According to LDA, CoPtNi2Si4 (P2_1/m) has a density of states N(E) averaged over approximately E_F ± 0.4 eV of 0.291 states/eV per atom. According to optB88-vdW, W-site Ta (site 1 of 2) in TiW4Ru5 (P4/mmm) (x_Ta = 25%) has a density of states N(E) averaged over approximately E_F ± 0.4 eV of 0.915 states/eV per atom. According to optB88-vdW, Nb-site Mo in NbNi3 (Pmmn) (site fraction 1/8) has a density of states N(E) averaged over approximately E_F ± 0.4 eV of 0.682 states/eV per atom. According to r2SCAN, a neutral Ir vacancy in RuIrCo (P3m1) (27-atom cell) has a density of states N(E) averaged over approximately E_F ± 0.4 eV of 1.094 states/eV per atom, a spin polarisation of the electronic states near the Fermi level of -16.99 % and a largest atomic spin magnetic moment of 1.932 μB. At the optB88-vdW level, Al-site Zn (site 4 of 4) in ordered AlP0.75Sb0.25 (R3m) (site fraction 1/16) shows a density of states N(E) averaged over approximately E_F ± 0.4 eV of 0.071 states/eV per atom. According to PBEsol, C-site B (next to 3 Si and 1 Sn) in ordered Ge0.5SiSn0.5C (P3m1) (site fraction 1/8) has a density of states N(E) averaged over approximately E_F ± 0.4 eV of 0.107 states/eV per atom. At the PBEsol level, Sb substituting for Te in PtSeTe (P3m1) (11.1% Sb) (remark: doubtful) shows a density of states N(E) averaged over approximately E_F ± 0.4 eV of 0.308 states/eV per atom. According to PBEsol, a neutral Al vacancy in Li2PdAl (F-43m) (cell size N_atoms = 64) has a density of states N(E) averaged over approximately E_F ± 0.4 eV of 0.374 states/eV per atom. At the PBE level, a neutral Ga interstitial in Nb2GaC MAX phase (P63/mmc) (32-atom cell) shows a density of states N(E) averaged over approximately E_F ± 0.4 eV of 0.394 states/eV per atom. At the PBEsol level, Si-site Ge (next to 2 Co, 2 Ni and 6 Si) in CoNi3Si8 (Cmmm) (x_Ge = 12.5%) shows a density of states N(E) averaged over approximately E_F ± 0.4 eV of 0.217 states/eV per atom. At the GFN1-xTB (tight binding) level, S-site N (next to 3 Nb) in NbMoS4 (P-6m2) (6.25% N-doped, under +3% (0001) epitaxial strain) shows a density of states N(E) averaged over approximately E_F ± 0.4 eV of 0.409 states/eV per atom. According to PBE, a neutral Sn-on-Ge antisite in La4InSnGe4 (P4/m) (30-atom cell) has a density of states N(E) averaged over approximately E_F ± 0.4 eV of 0.482 states/eV per atom. According to SCAN, SrIrP (P2_13) has a density of states N(E) averaged over approximately E_F ± 0.4 eV of 0.222 states/eV per atom. At the LDA level, a neutral W vacancy in NbWSe4 (P-6m2) (cell size N_atoms = 24) (remark: doubtful) shows a density of states N(E) averaged over approximately E_F ± 0.4 eV of 0.756 states/eV per atom. At the PBE level, Ni-site Co (site 2 of 3) in Mn3PtNi8 (P4/mmm) (x_Co = 12.5%) shows a density of states N(E) averaged over approximately E_F ± 0.4 eV of 1.085 states/eV per atom, a spin polarisation of the electronic states near the Fermi level of -4.58 %, a net spin magnetisation per cell of 15.43 μB and a largest atomic spin magnetic moment of 3.382 μB. According to PBEsol, RuCuAl12 (Amm2) has a density of states N(E) averaged over approximately E_F ± 0.4 eV of 0.413 states/eV per atom. At the PBE level, a neutral Ca antisite on the Li site (next to 3 Li and 3 Si) in Li4CaMgSi2 (R3m) (cell size N_atoms = 32) shows a density of states N(E) averaged over approximately E_F ± 0.4 eV of 0.191 states/eV per atom. According to PBE, Si-site Al in VPtSi (F-43m) (x_Al = 25%) has a density of states N(E) averaged over approximately E_F ± 0.4 eV of 0.726 states/eV per atom, a spin polarisation of the electronic states near the Fermi level of 78.11 %, a net spin magnetisation per cell of 2.922 μB and a largest atomic spin magnetic moment of 0.756 μB. At the PBEsol level, B-site N in hexagonal HfB2 (+1.6% biaxial strain in the (0001) plane, 1/16 doping) shows a density of states N(E) averaged over approximately E_F ± 0.4 eV of 0.200 states/eV per atom. According to GFN1-xTB (tight binding), C-site N (site 3 of 5) in MoSi4C5 (P3m1) (site fraction 1/20) has a density of states N(E) averaged over approximately E_F ± 0.4 eV of 0.310 states/eV per atom. According to r2SCAN, a neutral N vacancy in HfZrCN (P4/mmm) (cell size N_atoms = 32) has a density of states N(E) averaged over approximately E_F ± 0.4 eV of 0.232 states/eV per atom. According to PBE, Si-site Sb (3-fold site) in Si2CGe (R3m) (x_Sb = 25%) has a density of states N(E) averaged over approximately E_F ± 0.4 eV of 0.250 states/eV per atom. According to r2SCAN, a neutral Pt vacancy in FePtNi6 (Fm-3m) (cell size N_atoms = 32) has a density of states N(E) averaged over approximately E_F ± 0.4 eV of 0.848 states/eV per atom, a spin polarisation of the electronic states near the Fermi level of -63.69 %, a net spin magnetisation per cell of 31.7 μB and a largest atomic spin magnetic moment of 3.288 μB. According to PBE+D3(BJ), Pt-site Sn (next to 6 Se) in Pt3S2Se4 (P-3m1) (site fraction 1/12) has a density of states N(E) averaged over approximately E_F ± 0.4 eV of 0.210 states/eV per atom. At the PBEsol level, InGaAsN (I2_12_12_1) (remark: doubtful) shows a density of states N(E) averaged over approximately E_F ± 0.4 eV of 0.018 states/eV per atom. At the GFN1-xTB (tight binding) level, Si-site Al (site 1 of 4) in Si4CGe3 (R3m) (x_Al = 6.25%) shows a density of states N(E) averaged over approximately E_F ± 0.4 eV of 0.182 states/eV per atom. At the PBE level, Sr2CoH6 (Fm-3m) shows a density of states N(E) averaged over approximately E_F ± 0.4 eV of 0.195 states/eV per atom. According to PBE+D3(BJ), a neutral P vacancy in P (Cmce) (24-atom cell) has a density of states N(E) averaged over approximately E_F ± 0.4 eV of 0.155 states/eV per atom. At the PBE level, Nb-site Mo in δ′-NbN (P6_3/mmc) (site fraction 1/18) shows a density of states N(E) averaged over approximately E_F ± 0.4 eV of 0.195 states/eV per atom. According to RPBE, Be4TiV (F-43m) has a density of states N(E) averaged over approximately E_F ± 0.4 eV of 0.591 states/eV per atom, a spin polarisation of the electronic states near the Fermi level of -38.22 % and a largest atomic spin magnetic moment of 1.399 μB. According to PBE, Sc6InSnC2 (Fm-3m) (remark: doubtful) has a density of states N(E) averaged over approximately E_F ± 0.4 eV of 0.331 states/eV per atom. At the SCAN level, Fe substituting for Co in Co2Al3 (C2/m) (25% Fe) shows a density of states N(E) averaged over approximately E_F ± 0.4 eV of 0.506 states/eV per atom.